Mg2Mo3O8 (P63mc) by r²SCAN+U → shear modulus 85 GPa, Young's modulus 219 GPa
tetrafluorogermane (Cmce) by the study of doping limits (r²SCAN+rVV10, against HSE06's band edges) → p-type doping limit above the valence-band top 0.33 eV
disodium peroxide(2 1 3) surface (I4_1/acd) by DFT-r2SCAN → surface energy 0.60 J/m²
Cs4In3AlSi2P8 (P2_12_12) by DFT-HSE06 → calculated band gap 2.33 eV
Mg6Ti9N16 (P2/m) by DFT-r2SCAN → bulk modulus 205 GPa
Lu2Y5Ni2 (C2/c) by r²SCAN+rVV10 (remark: the magnetic order is undecided) → largest atomic moment 0.40 μB, magnetisation 0.07 T, size of the spin polarisation at Fermi level 8 %
La4SbO4Cl2 (I4/mmm) by r²SCAN+rVV10 → volume 20.9 Å³ per atom
MgHf2O5 (Cmcm) by DFT-HSE06 → formation energy -3.40 eV per atom
Ba3VSe5 (P6_3/mcm) by r²SCAN+rVV10 → formation energy -1.88 eV per atom
Y7Sc4AlN12 (Cm) by r²SCANh → formation energy -1.88 eV per atom
WSi(2 1 1) surface (P2_13) by DFT-r2SCAN → surface energy 2.63 J/m²
HfTa2B2C2 (P-6m2) by DFT-r2SCAN → volume 10.6 Å³ per atom